hexagonal Y3IrAu2In3 (P-62m) | DFT-r2SCAN | number of electrons in occupied 5s states per In atom 1.2 | occupied In 5s band center relative to the Fermi level -5.91 eV | number of electrons in occupied 5p states per In atom 2.3 | occupied In 5p band center relative to the Fermi level -2.65 eV
tetragonal Pd2AgZn9 (P4/mmm) | DFT-r2SCAN | number of electrons in occupied 4d states per Pd atom 9.6 | occupied Pd 4d band center relative to the Fermi level -3.65 eV | number of electrons in occupied 4d states per Ag atom 9.8 | occupied Ag 4d band center relative to the Fermi level -5.77 eV | number of electrons in occupied 3d states per Zn atom 10 | occupied Zn 3d band center relative to the Fermi level -7.91 eV
cubic HgIn2Bi (Fm-3m) | r2SCAN+rVV10 | number of electrons in occupied 5d states per Hg atom 9.9 | occupied Hg 5d band center relative to the Fermi level -7.34 eV | number of electrons in occupied 5s states per In atom 1.6 | occupied In 5s band center relative to the Fermi level -4.48 eV | number of electrons in occupied 5p states per In atom 1.7 | number of electrons in occupied 6s states per Bi atom 1.8
tetragonal Ca2Ni3AgSb4 (P-4m2) | DFT-r2SCAN | number of electrons in occupied 5p states per Sb atom 4.0 | occupied Sb 5p band center relative to the Fermi level -3.52 eV
La2Ir2Sn (Immm) | DFT-r2SCAN | number of electrons in occupied 5s states per Sn atom 1.3 | occupied Sn 5s band center relative to the Fermi level -7.84 eV | number of electrons in occupied 5p states per Sn atom 2.7 | occupied Sn 5p band center relative to the Fermi level -2.78 eV
orthorhombic RbCoPaS3 (Cmcm) | DFT-r2SCAN | number of electrons in occupied 4p states per Rb atom 6.0 | occupied Rb 4p band center relative to the Fermi level -12.08 eV | number of electrons in occupied 3d states per Co atom 7.7 | occupied Co 3d band center relative to the Fermi level -2.46 eV | number of electrons in occupied 6d states per Pa atom 2.8 | number of electrons in occupied 5f states per Pa atom 1.8
triclinic C9H13N3O3 (P-1) | r2SCAN+rVV10 | number of electrons in occupied 2p states per N atom 3.2 | occupied N 2p band center relative to the valence band maximum -4.56 eV
orthorhombic ScCo2SiC (Cmcm) | DFT-r2SCAN | number of electrons in occupied 3d states per Sc atom 1.9 | occupied Sc 3d band center relative to the Fermi level -3.04 eV | number of electrons in occupied 3d states per Co atom 7.9 | occupied Co 3d band center relative to the Fermi level -2.56 eV | number of electrons in occupied 3p states per Si atom 3.0 | occupied Si 3p band center relative to the Fermi level -4.13 eV